Simulation summary

Q: What does HSE06+D3 give for monoclinic SnHfBr6 (space group C2/m)?
A: The calculated bandgap energy is 3.10 eV.